Computed values

| Crystal | Case | Theory | Remark | Molecular adsorption energy (negative if bound) [eV] |
|---|---|---|---|---|
| non-crystalline SiO2 with 4.1 surface OH groups per square nanometer | tetrakis(dimethylamido)hafnium adsorbed on a full inhibitor layer of 1,2,4-triazole (bound by triazole + OH* → C2H2N3* + H2O; 3.4 per nm²), less one molecule per cell,, 1.45 nm² cell | optB88-vdW//r2SCAN+rVV10 | not checked against measurements; one patch of a glass that a learned potential made; the slab has a lower form | -1.33 |
| bare W(110) | MoOCl4 adsorbed on a full inhibitor layer of acetylacetone (enol) (bound by Hacac → C5H7O2* + ½ H2; 2.7 per nm²), less one molecule per cell,, 1.48 nm² cell | r2SCAN+rVV10 | not checked against measurements | -6.11 |